Computed values

formula  system  functional  remark  log10 of the relative uptake rate on W(110) versus SiO2 at 150 °C  log10 of the relative uptake rate on W(110) versus SiO2 at 250 °C
W(110) (clean) vs. a-SiO2 (4.1 OH nm⁻²)  initial uptake of (tert-butylimido)tris(dimethylamido)tantalum after the inhibitor aniline (100 Pa; a layer with a one-molecule gap in each cell wherever it stays), precursor at 10 Pa  transition-state theory on r²SCAN+rVV10 (no better than guessing on published processes)  this method missed its lab check on sticking probabilities; first steps on ideal surfaces, not a film's selectivity; one patch of a glass that a learned potential made; the slab has a lower form; this approach missed its lab check on selectivity; uptake on W(110) may be too high  0.0  0.0